Simulation summary

| Crystal | System | Functional | Remark | Calculated bandgap shift upon doping, measured between the host-like band edges [eV] |
|---|---|---|---|---|
| aluminum-doped cubic-phase ZnS (F-43m) (Al on 3.12% of Zn sites, 8.0×10²⁰ Al atoms per cm³) | without spin-orbit coupling, periodic arrangement of neutral dopant atoms, undoped bulk r2SCAN cell dimensions | LAK on r2SCAN geometries | the same calculation in HSE06 missed its lab check | 0.017 |
| crystalline GaAlAs2 (P-4m2) with 3.4×10²⁰ cm⁻³ of S impurities at 1.56% As-site occupancy | ordered alloy, neutral dopants in a periodic supercell, undoped r2SCAN lattice parameters, without SOC | r²SCAN | the same calculation in HSE06 missed its lab check | -0.021 |